Calculated properties

At the r²SCAN+rVV10 level, a free-standing (100) film of 6 cation layers cut from non-polar orthorhombic (Pbcn) HfO2 (indexed on a 4.9 × 5.7 × 5.2 Å cell, with 1 × (O replaced by NH) on each face per 30 Å² cell) (remark: not checked against measurements; it may have no barrier to the lower form; only metastable) shows a surface formation energy (mean of both faces, relative to the crystal and free NH3 and H2O at 0 K) of 3.05 J/m², an energy with respect to the bulk monoclinic (P21/c) phase and isolated NH3 and H2O molecules at 0 K of 1064.3 meV per cation, a substitution energy relative to the clean slab, per O replaced by NH, with NH3 as reactant and H2O as by-product (negative if exothermic) of 1.312 eV and an E_rel with respect to the lowest minimum located for this film of 40 meV per cation.
According to one-shot HSE06 on r²SCAN+rVV10 orbitals and geometries, a slab model of the tetragonal ZrO2 (110) surface (P42/nmc, free-standing, 6 cation layers) (indexed on a 3.6 × 3.6 × 5.2 Å cell, with 2 × (O added as a peroxide) on each face per 26 Å² cell) (remark: not checked against measurements; it may have no barrier to the lower form; only metastable) has a surface formation energy (mean of both faces, relative to the crystal and free O2 at 0 K) of 2.00 J/m² and an E_form from bulk monoclinic P21/c and free molecular O2 at 0 K of 647.3 meV per cation.